Simulation summary

Crystal & Space group & System & Theory & Remark & Phonon frequency at the scattering resonance [THz] \\
\hline
wurtzite GaN & P63mc & Y on Ga's site, neutral & HSE06 (partly with r2SCAN force constants) + T-matrix & not checked against measurements; from a small supercell, whose images affect the defect strongly & 3.1 \\
2H-AlN & - & N-site Se, net charge +1 e & PBEsol (partly with r2SCAN force constants) + T-matrix & not checked against measurements; the defect's scattering is probably a little low; a weak resonance can come from the cell's size & 3.6 \\
zinc blende AlP & F$\bar{4}$3m & interstitial Si, net charge +2 e & PBEsol (partly with r2SCAN force constants) + T-matrix & not checked against measurements; the defect's scattering is probably a little low; a weak resonance can come from the cell's size & 1.9 \\
3C-SiC & F$\bar{4}$3m & Si-site Mo, net charge +2 e & PBEsol (partly with r2SCAN force constants) + T-matrix & not checked against measurements; the defect's scattering is probably a little low; a weak resonance can come from the cell's size; from a small supercell, whose images affect the defect strongly & 5.1 \\
beta-Si$_{3}$N$_{4}$ & P6$_{3}$/m & Si-site vanadium, q = -1, 2 unpaired spins & r2SCAN + T-matrix & not checked against measurements; the defect's scattering is probably a little low; a weak resonance can come from the cell's size; leaves out scattering by the defect's spin or reorientation; this method makes the pure crystal's conductivity far too high & 4.8 \\
cubic diamond (C) & - & substitutional Mo atom, charge state -1, 1 unpaired electron & r2SCAN + T-matrix & not checked against measurements; leaves out scattering by the defect's spin or reorientation; rough, as its electronic state depends on the k-points; the force constants are rough & 5.4 \\
Si-I & - & interstitial N, neutral charge state with 1 unpaired electron & HSE06 (partly with r2SCAN force constants) + T-matrix & not checked against measurements; leaves out scattering by the defect's spin or reorientation; from a small supercell, whose images affect the defect strongly & 3.3 \\
diamond-cubic Ge & Fd$\bar{3}$m & substitutional Cr atom, q = -1, 3 unpaired spins & HSE06 (partly with r2SCAN force constants) + T-matrix & not checked against measurements; leaves out scattering by the defect's spin or reorientation; from a small supercell, whose images affect the defect strongly & 0.82 \\
zinc blende ZnSe & - & Zn-site B, net charge +1 e & r2SCAN + T-matrix & not checked against measurements; the defect's scattering is probably a little low; a weak resonance can come from the cell's size & 3.1 \\
wurtzite ZnO & P6$_{3}$mc & O-site Se, electrically neutral & HSE06 (partly with r2SCAN force constants) + T-matrix & not checked against measurements & 2.2 \\
zinc blende InAs & F$\bar{4}$3m & As-site F, charge state +2, F relaxed off-center & PBEsol (partly with r2SCAN force constants) + T-matrix & not checked against measurements; the defect's scattering is probably a little low; a weak resonance can come from the cell's size; the host's gap nearly or wholly closes in this functional; rough, as a distortion around the defect is nearly unstable & 2.2 \\
alpha-Al$_{2}$O$_{3}$ & R$\bar{3}$c & Al-site Ce, net charge +1 e & r2SCAN + T-matrix & not checked against measurements; the defect's scattering is probably a little low; a weak resonance can come from the cell's size & 3.0 \\
wurtzite BeO & P6$_{3}$mc & Be-site B, charge state -1, B relaxed off-center & HSE06 (partly with r2SCAN force constants) + T-matrix & not checked against measurements; the defect's scattering is probably a little low; a weak resonance can come from the cell's size & 5.2 \\
zinc-blende AlAs & F-43m & Cu on Al's site, charge -2 & r2SCAN + T-matrix & not checked against measurements; the defect's scattering is probably a little low; a weak resonance can come from the cell's size & 2.2 \\
zinc blende GaAs & - & interstitial Fe, q = +1, 3 unpaired spins & r2SCAN + T-matrix & not checked against measurements; the defect's scattering is probably a little low; a weak resonance can come from the cell's size; leaves out scattering by the defect's spin or reorientation & 1.4 \\
zinc-blende BP & F-43m & Sb on B's site, neutral & r2SCAN + T-matrix & not checked against measurements; rough, as its electronic state depends on the k-points & 2.3 \\